Computed values

r2SCAN meta-GGA gives orthorhombic BaMo4N6 (Pmm2) a surface energy for the energetically favored orientation and termination of 0.93 J/m2. r2SCAN meta-GGA predicts that triclinic Nd6Mg3O2N2Se6F2 (P-1) has a formation energy from the elements of -2.5 eV per atom. DFT (PBEsol) gives trigonal Hf6Ta3Sn4C6 (P-3m1) a shear modulus of 92 GPa and an elastic modulus of 231 GPa. r2SCAN meta-GGA gives KFe6Co6Ge6 (P-6) a maximum local magnetic moment of 2.84 Bohr magnetons, a saturation magnetization of 1.07 T, an absolute spin polarisation at the Fermi level of 18 % and a FM stabilisation energy against the most favourable competing order of 32.7 meV per magnetic atom. r2SCAN meta-GGA predicts that CaV3O6 (C2/m) has a formation energy from the elements of -2.8 eV per atom. r2SCAN+rVV10 gives KTmZrSe4 (P21/c) a formation energy from the elements of -1.8 eV per atom. r2SCAN+rVV10 with independent particles and HSE06's gap, at 589 nm predicts that monoclinic CsKIn2F6 (Pc) (gap: HSE06, wavelength: 589, thickness: 500) has a refractive index at 589 nm (for photon energies below the direct gap) of 1.66 and a refractive-index anisotropy Δn at 589 nm (when below the direct energy gap) of 0.016. r2SCAN meta-GGA predicts that the (121) surface of orthorhombic Sr3GaO (Imma) has a work function φ of 2.3 eV. r2SCAN meta-GGA predicts that N-phase sodium niobate (element: O) has an average O 1s screening shift of 1.29 eV. r2SCANh gives triclinic Sr23CePoTe7O48 (P1) a formation energy from the elements of -2.5 eV per atom. r2SCAN meta-GGA predicts that the (01-11) surface of trigonal NiPt2Be3 (P-3m1) has a surface energy of 2.0 J/m2. r2SCAN+rVV10 gives trigonal BaMg2N2 (P-3m1) a cell volume per atom of 16 Å³/atom.